DFT results

crystal  space group  case  functional  remark  three-axis-averaged transverse orbital Δρ/ρ(0) at Bℓ = 100 T nm (ℓ the mean free path) [%]  three-axis-averaged transverse orbital Δρ/ρ(0) at Bℓ = 1000 T nm (ℓ the mean free path) [%]  orbital magnetoresistance with field parallel to current (average of three axes, B times mean free path = 100 T nm) [%]  orbital magnetoresistance with field parallel to current (average of three axes, B times mean free path = 1000 T nm) [%]
RhGa3  P42/mnm  geometry optimized at the r²SCAN level  LAK + Boltzmann transport with a constant mean free path  not checked against measurements  2.2  88  0.68  15